Simulation summary

A neutral missing zinc atom (site 1 of 4) in ordered ZnS0.75Te0.25 (space group R3m) (32-atom supercell, elemental reference states) was studied in r²SCAN (remark: doubtful), where its formation energy E_f equals 2.53 eV. Within PBEsol, a (10-10)-oriented hexagonal cobalt(II) sulfide surface (5.7 Å thick film) is found to have a surface energy σ of 0.55 J/m^2. a (11-20)-oriented DyCd2 surface (space group P6/mmm) (7.4 Å thick film) was studied in PBEsol, where its surface energy σ equals 1.09 J/m^2. A freestanding sheet of Sb3Se4 (space group R-3m) (number of layers: 1) was studied in rVV10 (remark: doubtful), where its work function φ equals 4.68 eV. Within HSE06, Cu substituting for Cr in BaCrS2 (space group P4/nmm) (1 in 8) (remark: doubtful: it includes the strain energy of another functional's geometry) is found to have an energy of substitution of 1.57 eV. Cs2LiBi (space group Cmcm) was studied in PBE0-1/3, where its computed largest Eg near the Fermi energy equals 2.165 eV and its computed energy gap between occupied and unoccupied states equals 2.165 eV. FePd7 (space group Fm-3m) was studied in r2SCAN+rVV10, where its D(E) averaged from about 0.4 eV below to about 0.4 eV above EF equals 0.985 states/eV per atom, its spin polarization near the Fermi level equals -49.43 % and its largest on-site spin moment equals 3.636 μB. a (110)-oriented Sc4NiCu3 surface (space group P4/mmm) (9.0 Å thick film) was studied in HSE06, where its D(E) averaged from about 0.2 eV below to about 0.2 eV above EF equals 0.623 states/eV per atom. a (10-10)-oriented BaPdAg2In4 surface (space group R-3m) (5.4 Å thick film) was studied in BLYP, where its work function φ equals 2.94 eV. Within GAM, a neutral missing tantalum atom in AlZrTaO6 (space group P42nm) (36-atom supercell, elemental reference states) (remark: doubtful: it includes the strain energy of another functional's geometry) is found to have a formation energy E_f of 14.96 eV. Mg2AgGaSe4 (space group I-42m) was studied in SOGGA, where its formation enthalpy equals -0.75 eV atom⁻¹. Magnesium at the tantalum position in C15 Laves phase TaV2 (1 out of 8) was studied in HISS, where its D(E) averaged from about 0.4 eV below to about 0.4 eV above EF equals 0.608 states/eV per atom.